DFT results

## Au2GaSi2 in P21/m, no spin
r²SCAN results
calculated density: 9.03 g/cc
cohesive energy per atom: 3.89 eV/atom
density of states at the Fermi level: 0.192 per eV per atom

## tetragonal Mg3Co4Ge3 in I4/mmm
r²SCAN results
calculated density: 6.27 g/cc
decomposition energy ΔEd (compound minus competing phases): 62 meV atom⁻¹
cohesive energy per atom: 3.70 eV/atom
density of states at the Fermi level: 0.23 per eV per atom

## trigonal InSn2Te in P-3m1
r2SCAN+rVV10 results
calculated density: 5.56 g/cc
decomposition energy ΔEd (compound minus competing phases): 18 meV atom⁻¹
cohesive energy per atom: 3.19 eV/atom
density of states at the Fermi level: 0.00 per eV per atom

## triclinic Ru2SO6 in P1
r2SCAN+rVV10 results
calculated density: 5.02 g/cc
decomposition energy ΔEd (compound minus competing phases): 64 meV atom⁻¹
cohesive energy per atom: 4.89 eV/atom
density of states at the Fermi level: 0.21 per eV per atom